Computed values

Q: What does r2SCAN+rVV10 give for a Mo atom occupying a vanadium lattice site (Mo(V)) in triclinic MnBiVO5 in P-1 (1 out of 4)?
A: The total magnetic moment per cell is 1 μB and the largest on-site spin moment is 4.270 μB.

Q: What does DFT (r2SCAN) give for orthorhombic Zr3PtN in Cmcm?
A: The N(E) within ~0.4 eV of EF is 0.531 states/eV per atom.

Task: estimate the PET-OMAD-S (machine-learned potential) result for a neutral Bi monovacancy (V(Bi)) in hexagonal Zr6GaBi2 in P-62m (27-atom simulation cell, with respect to the elemental phases).
Answer: defect formation enthalpy ΔHf 3.30 eV

Task: estimate the DFT (r2SCAN) result for the (110) surface of TiRuFeGe in F-43m (4.2 Å film) (remark: doubtful).
Answer: largest on-site spin moment 2.433 μB

Q: What does DFT-PBEsol give for a Ga atom occupying an Al lattice site (Ga(Al)) in tetragonal La2Ni4AlP3 in P-4m2 (1 out of 4)?
A: The substitutional energy is 0.02 eV.

Q: What does PET-OMAD-S (machine-learned potential) give for rhombohedral InSnBr3 in R-3?
A: The volume is 36.6 Å³ per atom.

Task: estimate the DFT-PBEsol result for orthorhombic Hf3GaC in Cmcm.
Answer: N(E) within ~0.4 eV of EF 0.561 states/eV per atom, polycrystalline shear modulus in the Voigt-Reuss-Hill approximation 104.6 GPa, Hill-averaged Young's modulus 256.4 GPa and Poisson's ratio (Voigt–Reuss–Hill average) 0.226

Q: What does DFT-PBEsol give for a (100) film of BaAl2S4 (about 8 Å thick (on the ordered crystal's own axes), with O for the outermost S)?
A: The avg. NN distance rNN is 2.122 Å, the thickness d from the bottommost to the topmost atom is 5.503 Å and the substituent–host NN distance in the slab is 1.784 Å.

Task: estimate the HSE12 result for the (11-20) rhombohedral Na4AgCl5 surface in R-3m (film thickness 5.9 Å).
Answer: ionisation energy 6.27 eV

Task: estimate the PET-OMat-S (machine-learned potential) result for a neutral Ga monovacancy (V(Ga)) in trigonal BaMgZn2Ga2 in P-3m1 (24-atom simulation cell, with respect to the elemental phases).
Answer: defect formation enthalpy ΔHf 1.00 eV

Q: What does DFT-PBEsol give for a neutral Al monovacancy (V(Al)) (site 1 of 2) in orthorhombic GaAl4Se7 in Pmn21 (cell size N_atoms = 24) (remark: doubtful: the average over energy may be far from the value at the Fermi level itself, and can even change the other way)?
A: The N(E) within ~0.4 eV of EF is 0.166 states/eV per atom.

Q: What does DFT (r2SCAN) give for tetragonal La2RuNi3Si4 in P-4m2?
A: The enthalpy of formation is -0.82 eV/atom.